V_O carrying 2 extra F atoms near the HfO2/GaN(0001) heterointerface, Ga-face (0001) GaN/a-HfO2 interface 1, 0.8 Å into the HfO2 by HSE06 (remark: one site in one model; includes a wider rearrangement of the stack; a lower structure may be missing; not checked against measurements) → passivation reaction energy relative to F2 molecules, with the Fermi level at GaN midgap (negative if exothermic) -8.15 eV, passivation reaction energy (negative if exothermic) from 2 HF, releasing H2 (Fermi level at mid-gap of GaN) -2.34 eV
O vacancy decorated with 2 F atoms in the interfacial region of orthorhombic Hf0.5Zr0.5O2(100) on amorphous Al2O3, 0.7 Å deep in a-Al2O3, measured from interface 1 by r²SCAN (remark: one site in one model; a lower structure may be missing; not checked against measurements) → passivation reaction energy (negative if exothermic) exchanging atoms with F2 molecules, Fermi level at mid-gap of orthorhombic Hf0.5Zr0.5O2 -7.94 eV, passivation reaction energy (negative if exothermic) from 2 HF, releasing H2 (Fermi level at mid-gap of orthorhombic Hf0.5Zr0.5O2) -2.30 eV
model 2 of the a-HfO2/a-SiO2 interface with a nearby O vacancy and added F, 0.3 Å deep in a-HfO2, measured from interface 1 by HISS (remark: one site in one model; a lower structure may be missing; not checked against measurements) → passivation reaction energy referenced to F2 molecules, with the Fermi level at mid-gap of amorphous HfO2 (negative = exothermic) -4.57 eV, DFT reaction energy of HF passivation with 1/2 H2 by-product, E_F at mid-gap in amorphous HfO2 (negative values exothermic) -1.53 eV
oxygen-vacancy–fluorine complex near the interface of an amorphous La2O3 film on amorphous SiO2, 3.1 Å deep in a-La2O3, measured from interface 1 by r²SCAN (remark: one site in one model; a lower structure may be missing; not checked against measurements) → passivation reaction energy referenced to F2 molecules, with the Fermi level at mid-gap of amorphous La2O3 (negative = exothermic) -5.16 eV, DFT reaction energy of HF passivation with 1/2 H2 by-product, E_F at mid-gap in amorphous La2O3 (negative values exothermic) -2.34 eV
a Ge dangling bond (backed by three Si) with added F near the interface of SiO2 on relaxed Si0.75Ge0.25(001), 0.6 Å into the Si0.75Ge0.25 from interface 2 by HSE06 (remark: one site in one model; the site was built around H, so may be tight; a lower structure may be missing; not checked against measurements) → passivation reaction energy relative to F2 molecules, with the Fermi level at Si0.75Ge0.25 midgap (negative if exothermic) -3.75 eV, HF-based passivation reaction energy with 1/2 H2 by-product (negative if exothermic), Fermi energy at mid-gap of Si0.75Ge0.25 -0.84 eV